Within r2SCAN, Fe5VHf2B2 in P4/mbm is found to have a field gradient Vzz (Hf) of 15.1 ×10²¹ V/m², a field gradient's asymmetry (Hf) of 0.76, a quadrupole coupling size (Hf) of 1232 MHz, a highest NQR line (Hf) of 248 MHz, a field gradient Vzz (V) of -0.57 ×10²¹ V/m² and a field gradient's asymmetry (V) of 0.00.